Q: What does r²SCAN + transition-state theory with a kT/h prefactor give for oxygen vacancy near the Al₂O₃/Al₀.₂₅Ga₀.₇₅N(0001) interface (2.7 Å into the amorphous Al2O3 from interface 1, the Ga face, (0001), of Al0.25Ga0.75N against Al2O3, total charge +2, reaction: H in the O vacancy + H on a nearby anion → the vacancy + H2) (remark: one path at one site in one model; not checked against measurements)?
A: The log10(k_f/s⁻¹) with zero-point energy correction at 125 °C is -0.1 and the log10(k_f/s⁻¹) with zero-point energy correction at 400 °C is 5.4.

Q: What does HISS + transition-state theory with a kT/h prefactor give for threefold-coordinated Si atom bonded to two Si and one O, close to the Al₂O₃/Si(001) interface (0.6 Å into the Si from interface 1, the upper (001) face of Si against Al2O3, total charge -1, reaction: Si-H + H in a bond of the channel → bare Si + H2) (remark: one path at one site in one model; the bonds that change differ from those named; the same calculation in HSE06 missed its lab check)?
A: The log10(k_f/s⁻¹) with zero-point energy correction at 125 °C is -3.5, the log10(k_f/s⁻¹) with zero-point energy correction at 400 °C is 3.4, the log10 of the ZPE-corrected reverse rate constant in s⁻¹ at 125 °C is -1.6 and the log10 of the ZPE-corrected reverse rate constant in s⁻¹ at 400 °C is 4.5.